MgZn2-type Tc$_{2}$Zr (0001) surface by learned potential, on a structure that it relaxed and DFT didn't → MLIP adsorption energy of N (MLIP-relaxed structure, no DFT relaxation) -1.30 eV, MLIP adsorption energy of O (MLIP-relaxed structure, no DFT relaxation) -1.88 eV, nitrogen adsorption energy minus oxygen adsorption energy from a machine-learning force field (MLFF), on an MLFF-optimised structure not optimised by DFT 0.58 eV
IrCoFe$_{2}$ (110) surface [Fm-3m], slab: large by learned potential, on a structure that it relaxed and DFT didn't → MLIP adsorption energy of N (MLIP-relaxed structure, no DFT relaxation) -0.20 eV, MLIP adsorption energy of O (MLIP-relaxed structure, no DFT relaxation) -0.44 eV, nitrogen adsorption energy minus oxygen adsorption energy from a machine-learning force field (MLFF), on an MLFF-optimised structure not optimised by DFT 0.25 eV